DFT results

When the (100) Ca₂B₂SiO₇ surface in P-42₁m, tetragonal (10.6 Å film) is calculated with DFT-HSE06, the E_surf is 0.85 J m-2.

When the Ba_La defect (7-fold site) in BiLa₃O₇ in Cmcm, orthorhombic (1 in 12) is calculated with r²SCAN+D3(BJ), the total spin magnetic moment of the cell is 1 μ_B and the highest spin moment of any atom is 0.774 μ_B.